{"formula": "Sc₄C₂SbAs", "sg": "P6̄m2", "case": "(112̄0) in-plane biaxial strain of +1%", "xc": "DFT-r2SCAN", "strain perpendicular to the (112̄0) plane [%]": -0.943}
{"formula": "Mg₂Hg₂ZnSe₅", "sg": "I4̄m2", "xc": "PET-MAD-S 1.6 (machine-learned potential)", "elastic constant C44 [GPa]": 26.00, "ν_VRH": 0.336, "polycrystalline longitudinal sound velocity [km/s]": 3.617, "isotropic aggregate VS [km/s]": 1.798, "elastic Debye temperature θD [K]": 200.6}
{"formula": "GaBP2", "sg": "R3m", "xc": "vdW-DF3-opt2", "directionally averaged hole effective mass (harmonic mean) [m₀]": 0.271, "shear modulus (VRH average) [GPa]": 76.26, "VRH-averaged elastic modulus E [GPa]": 185.1, "elastic constant C11 [GPa]": 206.3, "elastic constant C12 [GPa]": 49.79}
{"formula": "Mn₂GeSe₄", "sg": "I4̄2m", "xc": "DFT-HSE06", "calculated lowest direct band-gap energy E_dir [eV]": 2.362, "highest spin moment of any atom [μB]": 4.337}
{"formula": "Cu6In2BiSb", "sg": "P-6m2", "xc": "PET-OMAD-S (machine-learned potential)", "average volume per atom [Å3/atom]": 17.6}
{"formula": "La₂FeGaC", "sg": "P4/mmm", "xc": "HISS", "near-Fermi-level density of states (DOS, window half-width ≈ 0.2 eV) [states/eV per atom]": 0.469, "near-EF spin polarization [%]": 7.85, "highest spin moment of any atom [μB]": 2.947}
{"formula": "AgZn₅", "sg": "Cmmm", "xc": "DFT-r2SCAN", "formation energy [eV/atom]": 0.02}
{"formula": "Zr3S3Se2Te", "sg": "P3m1", "case": "-0.8% biaxial strain in the (0001) plane", "xc": "rev-vdW-DF2", "average volume per atom [Å3/atom]": 24.1}